Calculated properties

formula	symmetry	system	method	result
HfPt3La2Ge4	C222, no. 21	silicon on the germanium site (site 1 of 3), substitution level 1/12	r2SCAN	length of lattice vector a 6.097 Å; b lattice parameter 6.102 Å; lattice parameter c 10.83 Å; doped-site bond distance d_avg, averaged over the 4 nearest neighbours 2.438 Å; relative change in mean atomic volume -0.464 %
Sc2YCaSe4	P2/m, no. 10	-	r2SCAN	length of lattice vector a 6.909 Å; b lattice parameter 3.977 Å; lattice parameter c 6.913 Å